{"formula": "perovskite BaTiO3 with 4 Ba replaced by Sr and 4 Ti by Hf in a supercell of 8 formula units", "case": "single quasirandom supercell with P1 symmetry at zero stress", "xc": "DD-PBE0 on r2SCAN+rVV10 geometries", "remark": "not checked against measurements", "calculated band gap [eV]": 4.41}
{"formula": "amorphous Ga-Zn mixed oxide with a molar Ga-to-Zn ratio of 5:1", "case": "Ga atom (bonded to 4 O; 2.70 Å from the defect) at an O vacancy with one H 2.9 Å away (charge -1; as H on metal; the missing O was bonded to 3 Ga; the metals nearest to the vacant site are Ga at 1.6 Å, Ga at 1.6 Å, Ga at 2.1 Å, Ga at 3.4 Å and Ga at 3.4 Å)", "xc": "HSE06 on r2SCAN geometries", "remark": "such values missed their lab check; a learned potential made the glass; metals trap two of the electrons; the sign means little, as η is near 1", "quadrupole coupling C_Q of ⁷¹Ga [MHz]": -29.4}
{"formula": "dissociation of adsorbed cyclo[CH2CH2CH2CH2CH2CH2CH2CH] into cyclo[CH2CH2CH2CH2CH2CH2CHCH]* and H* on Pt(111)", "xc": "harmonic transition-state theory on r2SCAN+rVV10//rev-vdW-DF2", "remark": "the same calculation in rev-vdW-DF2 missed its lab check on barriers", "log10 of the forward rate constant in s⁻¹ (200 °C)": 8.5, "log10 of the forward rate constant in s⁻¹ (300 °C)": 9.4, "log10 of the forward rate constant in s⁻¹ (400 °C)": 10.0, "log10 of the backward rate constant in s⁻¹ (300 °C, per site at unit coverages)": 3.6}
{"formula": "PH3/AlN(10-10) with Al–F capping on every top Al and N–H capping on every top N", "case": "associative (non-dissociative) adsorption at 1.08 nm⁻²", "xc": "ωB97M-V//r2SCAN+rVV10", "remark": "not checked against measurements", "adsorption energy (negative if bound) [eV]": -0.41}
{"formula": "cubic La2O3", "sg": "Ia-3", "case": "Ag on La's site, on the 24d site with 6 O neighbours at a mean 2.45 Å, in the growth that favours it most, with chemical potentials relative to the elements of 0 eV for Ag and -7.53 eV for La", "xc": "r2SCAN with HSE06 band edges", "remark": "an unsure finite-size correction; not checked against measurements", "formation energy with Fermi level at valence band top (charge -4) [eV]": 15.59}
{"formula": "In-Ga-Zn oxide (amorphous, 1:3:6 metal atomic ratio)", "case": "Zn atom (bonded to 4 O; 3.50 Å from the defect) at an O vacancy (charge 0; the missing O was bonded to 1 Ga and 3 Zn; nearest metals Zn at 1.4 Å, Ga at 1.6 Å, Zn at 2.4 Å, Zn at 2.6 Å and Zn at 3.3 Å)", "xc": "r²SCAN", "remark": "such values missed their lab check; a learned potential made the glass; includes a lasting rearrangement of the glass", "quadrupole coupling C_Q of ⁶⁷Zn [MHz]": 17.4, "field-gradient asymmetry η": 0.51}
{"formula": "amorphous Ga2O3", "case": "Ga atom (bonded to 4 O; 3.29 Å from the defect) at an O vacancy with one H 2.6 Å away (charge -1; as H on metal; the missing O was bonded to 4 Ga; the metals nearest to the vacant site are Ga at 1.5 Å, Ga at 1.8 Å, Ga at 2.3 Å, Ga at 2.3 Å and Ga at 3.3 Å)", "xc": "LAK on r2SCAN geometries", "remark": "such values missed their lab check; a learned potential made the glass; metals trap two of the electrons; the sign means little, as η is near 1", "quadrupole coupling C_Q of ⁷¹Ga [MHz]": -23.3}
{"formula": "bare (-111)-oriented monoclinic ZrO2 surface", "case": "ordered monolayer of the phosphonic acid C7H9O3P (R-PO(OH)2 → RPO3H* + H*, R = benzyl, H* on a surface anion)", "xc": "rev-vdW-DF2", "remark": "not checked against measurements; a small difference, which magnifies errors; at one density or more, a proton has passed between the heads, so the equation gives their average form; at one density or more, protons moved, so the layer isn't quite the equation's product", "reaction energy per added molecule (on going from 2.25 to 4.51 per nm², negative if favourable) [eV]": -1.8}
{"formula": "bare monoclinic HfO2(001)", "case": "surface O atom (bonded to Hf, and to Ge of the adsorbate; 0.6 Å above the adsorbate-free surface's top heavy atom) beside reacted GeH4 (split into GeH3 (on O) and H (on Hf)), coverage 0.95 per nm²", "xc": "r2SCAN ΔSCF on r2SCAN+rVV10 geometries", "remark": "its lab check passed, but had no case like this; the surface is metastable, as it has a lower form; other products may be lower", "core-level O 1s binding energy (from the vacuum level of the adsorbate-free surface, calibrated to one measured line) [eV]": 536.21, "core-level O 1s binding-energy shift (relative to the substrate's own line) [eV]": 0.16, "initial-state part of the O 1s shift (relative to the substrate's own line) [eV]": -0.25, "final-state (screening) part of the O 1s shift (relative to the substrate's own line) [eV]": 0.41}
{"formula": "Si52N56H16 model of Si-rich a-SiN:H with 13% hydrogen content", "case": "one NH3 molecule", "xc": "transition-state theory on PBE0-D3(BJ) on r2SCAN+rVV10 geometries", "remark": "not checked against measurements; the glass is a bond-switching model; may hold only below about 10^5 Pa; for the intact gas, which may also react with the glass; uncertain by an order of magnitude or more; a real film may be far more permeable; in some cells the gas only turns or shifts at the saddle, or a lower path may be missing, or the gas reacts beyond the saddle, or one of the path's saddles is unconfirmed, so the barrier may be too low", "log10 of the permeability in mol/(m s Pa) (dilute gas, 25 °C, median over 5 cells)": -67.1}
{"formula": "reaction Rh(cod)(Cp)* → Rh(Cp)* + cod* on Rh(211) precovered with 7.9 O per nm²", "case": "1.78 nm² cell, cod: 1,5-cyclooctadiene", "xc": "r2SCAN+rVV10//rev-vdW-DF2", "remark": "the same calculation in rev-vdW-DF2 missed its lab check on clean surfaces' barriers; DFT didn't follow the whole path; the slab's lower magnetic state isn't used", "energy of the transition state relative to the gas-phase reactant [eV]": -0.28}
{"formula": "intermediate of the gas-phase ligand exchange Ga(CH3)3 + Al(N(CH3)2)3 → Ga(N(CH3)2)(CH3)2 + Al(N(CH3)2)2(CH3)", "case": "singlet, with both the reactant and the product bonds", "xc": "r2SCAN-D4//ωB97X-D3(BJ)", "remark": "not checked against measurements", "enthalpy at 298 K relative to the separated reactants [kJ/mol]": -112.1}
{"formula": "otherwise Cl-covered Ge(001)-2×1", "case": "reaction SnCl2(g) → SnCl2* (addition to dangling bonds; the Sn atom bridges the two sites) at the two atoms of one dimer (bare Ge and bare Ge), 2.56 nm² cell", "xc": "HSE06-D3(BJ)//r2SCAN+rVV10", "remark": "not checked against measurements; one of the step's bonds has already formed", "adsorption energy before reaction (negative if bound) [eV]": -1.03}
{"formula": "α-Al2O3", "sg": "R-3c", "case": "Hf_{Al}-C_{O}, charge 0, spin 1/2, about C1 symmetry, nucleus: Al with 5 O at 1.87 to 2.06 Å and 1 C at 1.91 Å, 1.91 Å from the atom with the most spin", "xc": "HSE06", "remark": "the isotropic part lacks core polarization", "isotropic ²⁷Al hyperfine coupling a [MHz]": -36.2, "axial ²⁷Al hyperfine coupling b (A∥ = a + 2b) [MHz]": -0.49}
{"formula": "tetragonal WSi2", "sg": "I4/mmm", "case": "Be hopping between interstitial positions", "xc": "optB86b-vdW on r2SCAN geometries", "remark": "not checked against measurements; may not be converged with the cell's size", "solution energy at the highest saddle (against bulk Be) [eV]": 5.05}
{"formula": "TaC", "sg": "Fm-3m", "case": "free-standing 0.79 nm diameter [110] nanowire, 14 atoms per repeat, as Ta7C7", "xc": "r²SCAN", "share of the bulk's bonds lost in the ideal cut (bonds of up to 2.68 Å) [%]": 26, "share of undercoordinated atoms in the ideal cut [%]": 79}
{"formula": "HCO adsorbed on the (211) surface of iridium precovered with 1.6 hfac per nm²", "case": "1.82 nm² cell, hfac: hexafluoroacetylacetonate", "xc": "optB88-vdW//rev-vdW-DF2", "remark": "the same calculation in rev-vdW-DF2 missed its lab check on clean surfaces", "formation energy (against CH4(g), H2O(g) and H2(g)) [eV]": 0.57}
{"formula": "bare monoclinic WO3(001)", "case": "etch step Br2(g) → Br (on 1 O) + Br (on 1 W) (Br2 breaking its Br-Br bond), 1.08 nm² cell", "xc": "RPBE//r2SCAN+rVV10", "remark": "not checked against measurements", "activation barrier (from the adsorbed state) [eV]": 1.92, "transition-state energy (relative to the separated reactants) [eV]": 2.18, "reverse barrier [eV]": 0.16, "overall barrier (largest rise from any state to a later one) [eV]": 2.18}
{"formula": "cubic Y2O3", "case": "N_{O}-Ge_{Y}, charge +3, spin 1/2, on the Y site with 6 O at a mean 2.28 Å, about C1 symmetry, nucleus: Y with 5 O at 2.16 to 2.28 Å, 3.27 Å from the atom with the most spin", "xc": "DD-PBE0 on HSE06 geometries", "remark": "the isotropic part lacks core polarization", "isotropic ⁸⁹Y hyperfine coupling a [MHz]": -0.42, "axial ⁸⁹Y hyperfine coupling b (A∥ = a + 2b) [MHz]": -0.32}
{"formula": "diffusion of the pair of substitutional S and a vacancy on Si sites along the Σ11 (113)[1-10] symmetric tilt grain boundary in fluorite CoSi2", "xc": "RPBE", "remark": "not checked against measurements", "segregation energy from the same defect in bulk CoSi2 (negative if bound) [eV]": -1.33}
{"formula": "gas-phase reaction of Cp2WH2 with TiCl4 to give Cp2W(H)Cl and TiHCl3", "xc": "r2SCAN-D4//ωB97X-D3(BJ)", "remark": "not checked against measurements; the saddle lies below the separated products", "activation enthalpy at 298 K (from separated reactants, singlet path) [kJ/mol]": 89.8}
{"formula": "amorphous InGaZnO4", "case": "In atom (neighbours O at 2.11, 2.12, 2.19, 2.19 and 2.30 Å; nearest metal Zn at 3.09 Å; 4.18 Å from the defect) at an O vacancy with one H 2.7 Å away (charge 0; as H on metal; the missing O was bonded to 1 In, 1 Ga and 1 Zn; the metals nearest to the vacant site are In at 2.0 Å, Zn at 2.1 Å, Zn at 2.3 Å, Zn at 3.1 Å and In at 3.2 Å)", "xc": "HSE06 on r2SCAN geometries", "remark": "a learned potential made the glass; the structure isn't a minimum in HSE06; it may ionize in a larger cell; this form is never the stable one in HSE06", "net s spin on the atom (in its PAW sphere) [electrons]": 0.004, "net p spin on the atom (in its PAW sphere) [electrons]": 0.001, "net d spin on the atom (in its PAW sphere) [electrons]": 0.000}
{"formula": "diamond cubic Si", "sg": "Fd-3m", "case": "Au on Si's site next to B on Si's site, net spin 2 μB at charge 0 and 3 μB at charge -1", "xc": "HISS", "remark": "the spin is unsure; the pair isn't bound at some charges; this method missed its lab check", "transition level above valence band (0/-1) [eV]": 0.66, "transition level below conduction band (0/-1) [eV]": 0.76}
{"formula": "wurtzite GaN", "sg": "P63mc", "case": "B on Ga's site next to Mg on Ga's site, charge 0, C1 symmetry, local vibrational mode: the highest of 9, mainly a stretch of N-B", "xc": "r²SCAN", "share of the mode's kinetic energy (on the defect's B)": 0.64, "share of the mode's kinetic energy (on an N 1.49 Å from the defect's B)": 0.29, "share of the mode's kinetic energy (on an N 1.53 Å from the defect's B)": 0.02, "angle of the motion from the c axis (for the defect's B) [degrees]": 69}
{"formula": "zinc-blende InP", "case": "P_{In}-N_{P}, trigonal C_3v center, charge q = 0", "xc": "RPBE at r2SCAN's lattice", "remark": "further local modes may be missing", "mean distance from N to 3 In neighbours (for the defect's N, 64-site cell, one k-point) [Å]": 2.139, "mean distance from P to 3 P neighbours (for the defect's P, 64-site cell, one k-point) [Å]": 2.286}
{"formula": "hexagonal MoP", "sg": "P-6m2", "case": "Mn_{i}", "xc": "optB86b-vdW on r2SCAN geometries", "magnetic moment of Mn [μB]": 0.73}
{"formula": "monoclinic As2Se3", "sg": "C2/m", "case": "Ti_{i}, dopant-favourable growth limit, μ_Ti − μ_Ti(elemental) = -3.52 eV", "xc": "r2SCAN+rVV10 with HSE06 band edges", "remark": "a lower state may be missing; not converged with the cell's size; not checked against measurements", "formation energy with Fermi level at valence band top (charge +1) [eV]": 1.75, "formation energy with Fermi level at valence band top (charge 0) [eV]": 2.65}
{"formula": "SiH4* → SiH3* + H* on the Ni-terminated δ-Ni2Si(100) surface (b < a < c setting) with 5.7 Cl/nm² preadsorbed", "case": "1.05 nm² of surface per periodic cell", "xc": "RPBE//rev-vdW-DF2", "activation barrier from the adsorbed reactant [eV]": 0.47, "reverse activation barrier from the separately adsorbed products [eV]": 0.56, "energy of the transition state relative to the gas-phase reactant [eV]": -0.16, "energy of the transition state less that on the clean surface, both relative to the gas [eV]": 0.92}
{"formula": "gas-phase dissociative electron attachment e⁻ + La(SMe)3 → La(SMe)2⁻ (rearranged) + SMe", "xc": "CCSD(T)//ωB97X-D3(BJ)", "remark": "not checked against measurements", "thermochemical threshold energy at 0 K [eV]": 2.74}
{"formula": "a shorted capacitor of polar (Pca21) Hf0.5Zr0.5O2 (111) between Ir(111) electrodes", "case": "10 cation planes thick, ordered alloy, fcc Ir strained to fit the film, abrupt single-domain model, polarization counted from cubic fluorite", "xc": "TASK on r2SCAN+rVV10 geometries", "remark": "the same calculation in r2SCAN+rVV10 missed its lab check; includes any change in the interface's bonding", "change in the electron barrier on polarization switching (pointing away from the electrode minus toward it) [eV]": -0.15}
{"formula": "cubic OsAl", "sg": "Pm-3m", "case": "vanadium dopant on an Os site, element-rich limits at μ_i = μ_i(pure element) or where a vacancy formation energy reaches zero, other compounds neglected", "xc": "r²SCAN", "remark": "not checked against measurements", "solution energy (Os-rich, V from bulk V) [eV]": 0.33, "solution energy (Al-rich, V from bulk V) [eV]": -0.56}
{"formula": "amorphous In-Ga mixed oxide with a molar In-to-Ga ratio of 1:2", "case": "Ga atom (bonded to 4 O; 3.73 Å from the defect) at an O vacancy holding one H (charge +1; as H on metal; the missing O was bonded to 1 In and 2 Ga; nearest metals Ga at 1.8 Å, Ga at 1.9 Å, In at 2.1 Å, Ga at 3.0 Å and Ga at 3.3 Å)", "xc": "r²SCAN", "remark": "not checked against measurements; a learned potential made the glass; without the cell's charged background, about 0.2 eV higher per unit of positive charge; with the core hole its sign may differ", "initial-state Ga 1s binding-energy shift (relative to its element's mean in the defect-free film) [eV]": 0.42, "initial-state Ga 1s binding-energy shift (relative to the same atom without the defect) [eV]": 0.24}